Computed values

Task: estimate the PBEsol+DMFT result for AlVSe$_{4}$ (P2/m) (constrained to the AlTaSe$_{4}$ lattice).
Answer: theoretical electronic band gap 0.0 eV

Task: estimate the r²SCAN+rVV10 result for C$_{8}$H$_{6}$Te$_{2}$ (P2$_{1}$/c) (remark: doubtful).
Answer: orientationally averaged effective hole mass (harmonic average) 1.343 mₑ

Task: estimate the r2SCAN meta-GGA result for Sr$_{6}$SnSiO$_{2}$ (P4/mmm) (constrained to the Ca$_{6}$SnSiO$_{2}$ lattice).
Answer: elastic tensor component C$_{33}$ 218.9 GPa, elastic tensor component C$_{44}$ 53.91 GPa, ν$_{H}$ 0.260, longitudinal sound speed in the polycrystalline material 6.029 km/s, speed of sound (shear waves, polycrystal) 3.432 km/s and Debye temperature Θ$_{D}$ from the average sound velocity 407.4 K

Task: estimate the LAK result for AgCd2GaTe4 (Pm).
Answer: volume per atom 36 Å^3/atom

Task: estimate the rev-vdW-DF2 result for MgV$_{2}$O$_{2}$F$_{8}$ (C2/m).
Answer: formation energy per atom -3.0 eV atom⁻¹

Q: What does PET-MAD-S 1.6 (machine-learned potential) give for Sc$_{2}$Ru$_{6}$C (Fm$\bar{3}$m)?
A: The volume per atom is 14 Å^3/atom.

Task: estimate the r2SCAN meta-GGA result for YScC$_{3}$N$_{6}$ (Cm).
Answer: lattice parameter along the a axis 13.93 Å, unit-cell edge length b 3.660 Å, c-axis length 5.146 Å, mass per unit volume 3.229 g cm⁻³, mean nearest-neighbour (NN) spacing 1.412 Å and cell angle beta (conventional cell) 95.62 °

Task: estimate the GGA-PBEsol result for Mn$_{6}$C$_{2}$O (P$\bar{4}$2$_{1}$m).
Answer: volume per atom 10 Å^3/atom

Task: estimate the PET-MAD-S 1.6 (machine-learned potential) result for NbV4Rh (F-43m) (-3% uniaxial strain along [001]).
Answer: volume per atom 14 Å^3/atom

Task: estimate the HSE06 hybrid DFT result for LaCoGe (P4/nmm) (no spin).
Answer: theoretical electronic band gap 0.0 eV

Task: estimate the PET-OMat-S (machine-learned potential) result for CsSnBiBr$_{6}$ (P312).
Answer: arithmetic mean of the Voigt and Reuss shear moduli 2.68 GPa, isotropic Young's modulus in the Voigt–Reuss–Hill (VRH) scheme 7.29 GPa, elastic tensor component C$_{11}$ 16.13 GPa, elastic tensor component C$_{12}$ 11.02 GPa, elastic tensor component C$_{13}$ 6.26 GPa and elastic tensor component C$_{33}$ 7.64 GPa

Task: estimate the DFT-LDA result for Cs$_{2}$ZnSi (Cmcm) ((001) biaxial strain, ε = -3%).
Answer: orientationally averaged effective hole mass (harmonic average) 0.521 mₑ

Task: estimate the r2SCAN meta-GGA result for BaPrAlO4 (Fmm2) (remark: doubtful: the cell isn't fully relaxed).
Answer: highest spin magnetic moment among all atomic sites 1.861 Bohr magnetons

Task: estimate the HSE06 hybrid DFT result for Ba2TlSbO6 (Fm-3m) (-4.5% biaxial strain in the (001) plane).
Answer: theoretical electronic band gap 1.6 eV

Task: estimate the HSE06+D3 result for N3Cl (Cmc21) (at 1 GPa).
Answer: maximum distance from Cl to its first-shell neighbors 1.717 Å and (V − V$_{0}$)/V$_{0}$ -9.939 %

Q: What does r2SCAN meta-GGA give for Ba$_{2}$InSbP (P2$_{1}$/m)?
A: The distance from phosphorus to the closest atom in its first coordination shell is 2.513 Å and the maximum distance from P to its first-shell neighbors is 2.513 Å.

Task: estimate the HSE06 hybrid DFT result for Sc$_{4}$AgNi$_{2}$Zn (R$\bar{3}$m).
Answer: volume per atom 18 Å^3/atom

Task: estimate the r2SCAN meta-GGA result for Au7Al (P-1).
Answer: mass per unit volume 16.89 g cm⁻³, mean nearest-neighbour (NN) spacing 2.628 Å, lattice parameter along the a axis 5.342 Å, unit-cell edge length b 5.345 Å, c-axis length 5.525 Å and mean bond length between the Au site and its 12 nearest neighbours 2.952 Å

Q: What does r2SCAN meta-GGA give for Ni2PdCuSn4 (P-3m1)?
A: The lattice parameter along the a axis is 4.013 Å, the c-axis length is 10.38 Å, the mass per unit volume is 8.737 g cm⁻³ and the mean nearest-neighbour (NN) spacing is 2.582 Å.

Q: What does TM give for uranium iron silicide (UFe2Si2) (I4/mmm, no. 139) (+2.25% biaxial strain in the (001) plane)?
A: The near-Fermi-level density of states (DOS, window half-width ≈ 0.2 eV) is 0.756 states/eV per atom, the electron spin polarization in an energy window around E$_{F}$ is 36.40 % and the highest spin magnetic moment among all atomic sites is 1.708 Bohr magnetons.

Q: What does GGA-PBEsol give for CaHfS$_{3}$ (R$\bar{3}$)?
A: The formation energy per atom is -1.8 eV atom⁻¹.

Task: estimate the GGA-PBEsol result for Rh$_{2}$Al$_{3}$ (P$\bar{3}$m1).
Answer: formation energy per atom -0.8 eV atom⁻¹

Q: What does HSE06 hybrid DFT give for YCoRuGe$_{2}$ (I$\bar{4}$m2)?
A: The near-Fermi-level density of states (DOS, window half-width ≈ 0.2 eV) is 0.305 states/eV per atom.

Q: What does r2SCAN meta-GGA give for InB$_{4}$P$_{5}$ (R3m)?
A: The near-Fermi-level density of states (DOS, window half-width ≈ 0.2 eV) is 0.168 states/eV per atom.